Simulation summary

crystal; case; functional; remark; shortest edge of the pseudocubic cell [Å]; middle edge of the pseudocubic cell [Å]; longest edge of the pseudocubic cell [Å]
Pca2₁ Hf0.5Zr0.5O2; in-plane lattice fixed to the polar phase's (001) plane at -2% biaxial strain, most stable orientation of this phase, one Hf16Zr16O64 special quasirandom structure; DFT-r2SCAN; not checked against measurements; 4.950; 5.161; 5.283
defective monoclinic Hf0.5Zr0.5O2 (P21/c) containing non-charge-compensated O vacancies, 3.12% of O sites; in-plane lattice fixed to the polar phase's (001) plane at 0% biaxial strain, most stable orientation of this phase, one Hf16Zr16O62 special quasirandom structure; DFT-PBEsol; not checked against measurements; 5.036; 5.238; 5.249
Mn-doped antipolar orthorhombic Pbca Hf0.5Zr0.5O2 with 6.25% Mn on the cation sites and 3.12% charge-compensating O vacancies on the O sites; 0 GPa, Hf15Zr15Mn2O62 quasirandom supercell, single configuration; DFT-r2SCAN; not checked against measurements; 5.019; 5.104; 5.246
polar orthorhombic ZrO2 (space group 29) with cation-site Al at 6.25% and compensating O vacancies on 1.56% of the O sublattice; in-plane lattice fixed to the polar phase's (001) plane at -3% biaxial strain, most stable orientation of this phase, one Zr30Al2O63 special quasirandom structure; DFT-PBEsol; not checked against measurements; 4.882; 5.083; 5.299
Te-doped monoclinic Hf0.5Zr0.5O2 (P21/c) with 12.5% of cation sites substituted; 0 GPa, Hf14Zr14Te4O64 quasirandom supercell, single configuration; r2SCAN+rVV10; not checked against measurements; 5.159; 5.201; 5.360
oxygen-deficient tetragonal Hf0.75Zr0.25O2 (P42/nmc), 1.56% of O sites vacant with no charge compensation; 0 GPa, Hf24Zr8O63 quasirandom supercell, single configuration; DFT-HSE06; not checked against measurements; 5.060; 5.060; 5.185
tetragonal P42/nmc Hf0.5Zr0.5O2 with Ga and Ta substituting 6.25% and 6.25% of the cations, respectively; 0 GPa, Hf14Zr14Ga2Ta2O64 quasirandom supercell, single configuration; DFT (LDA); not checked against measurements; 5.004; 5.007; 5.135
gadolinium-doped HfO2, monoclinic P21/c polymorph, 6.25% cation-site substitution, 1.56% of O sites vacant as compensation; in-plane lattice fixed to the polar phase's (111) plane at -1% biaxial strain, most stable orientation of this phase, one Hf30Gd2O63 special quasirandom structure; DFT-PBEsol; "not checked against measurements; the monoclinic phase is strongly distorted"; 5.070; 5.163; 5.350
monoclinic (P21/c) HfO2 where La occupies 3.12% of the cation sites and F occupies 1.56% of the anion sites; 0 GPa, Hf31LaO63F quasirandom supercell, single configuration; DFT-r2SCAN; not checked against measurements; 5.139; 5.198; 5.312
tetragonal (P42/nmc) ZrO2 with Gd on 6.25% of the cation sites and compensating vacancies on 1.56% of the O sites; clamped to the polar phase's (111) plane at +3% biaxial strain, in its own lowest orientation, one quasi-random Zr30Gd2O63 cell; DFT (LDA); "not checked against measurements; the tetragonal cell is distorted, and is tetragonal only on average"; 5.106; 5.113; 5.207
tetragonal (P42/nmc) Hf0.5Zr0.5O2 with Si on 6.25% of the cation sites; clamped to the polar phase's (111) plane at +2% biaxial strain, in its own lowest orientation, one quasi-random Hf15Zr15Si2O64 cell; DFT (LDA); "not checked against measurements; the tetragonal cell is distorted, and is tetragonal only on average"; 5.004; 5.091; 5.147
tetragonal P42/nmc ZrO2 with Sc substituting 6.25% of the cation sites and F substituting 3.12% of the anion sites; 0 GPa, Zr30Sc2O62F2 quasirandom supercell, single configuration; DFT (LDA); not checked against measurements; 5.032; 5.032; 5.110
monoclinic (P21/c) ZrO2 with Sr on 6.25% of the cation sites and compensating vacancies on 3.12% of the O sites; clamped to the polar phase's (001) plane at -2% biaxial strain, in its own lowest orientation, one quasi-random Zr30Sr2O62 cell; r2SCAN+rVV10; not checked against measurements; 4.965; 5.188; 5.412
tetragonal (P42/nmc) HfO2 with Y on 6.25% of the cation sites, Si on 3.12% of the cation sites and compensating vacancies on 1.56% of the O sites; stress-free, one quasi-random Hf29Y2SiO63 cell; DFT-HSE06; "not checked against measurements; the tetragonal cell is distorted, and is tetragonal only on average"; 5.083; 5.105; 5.158
m-HfO2 (P21/c) with 12.5 cat.% Ce filling consecutive cation layers one by one along the polar phase's a axis; Hf28Ce4O64 periodic cell, no epitaxial constraint, relaxed lattice; DFT-r2SCAN; -; 5.174; 5.222; 5.339
Gd-doped antipolar orthorhombic Pbca ZrO2 with 6.25% Gd on the cation sites and 1.56% charge-compensating O vacancies on the O sites; 0 GPa, Zr30Gd2O63 quasirandom supercell, single configuration; DFT (LDA); not checked against measurements; 5.006; 5.062; 5.224